Simulation summary

Formula  Symmetry  System  Theory  Result
trigonal Mg2PbSnSe2Te2  #156  -2% biaxial strain parallel to (0001)  HSE06+BSE  median of the optical transition energies 3.787 eV
Rb2GeBr3Cl2I  Cm  Cm order with 60% unlike pairs  PBE0  median of the optical transition energies 8.803 eV
tetragonal yttrium sulfide fluoride  -  -  DFT (PBEsol)  median of the optical transition energies 6.020 eV
monoclinic AlLaSe2  #8  pressure: 1.5 GPa  hybrid DFT (HSE06)  median of the optical transition energies 3.943 eV
cubic magnesium telluride  #216  -4.5% [111] uniaxial strain  HSE06+BSE  median of the optical transition energies 4.493 eV
triclinic Te2O3F2  #2  +2.4% [100] uniaxial strain  rev-vdW-DF2  median of the optical transition energies 6.328 eV; elastic strain energy 0.556 meV atom⁻¹; σ (uniaxial, tension positive) 0.776 GPa
orthorhombic copper(I) dicyanamide  #63  +3.6% [001]/[100] shear strain  mTASK  median of the optical transition energies 6.514 eV
rhombohedral lutetium(III) sulfide  #166  constrained to the Sc2S3 lattice  r2SCAN+D3(BJ)  median of the optical transition energies 5.848 eV
orthorhombic ZrAg3NaSe2S2  #35  -  DFT (PBEsol)  median of the optical transition energies 4.613 eV
monoclinic silver tetrachloroaurate  #12  -  rev-vdW-DF2  median of the optical transition energies 2.486 eV
ilmenite-type ZnSnO3  R-3  -  DFT (r2SCAN)  median of the optical transition energies 9.107 eV
monoclinic Zn4SiGeO8  #12  -  DFT (PBEsol)  median of the optical transition energies 9.686 eV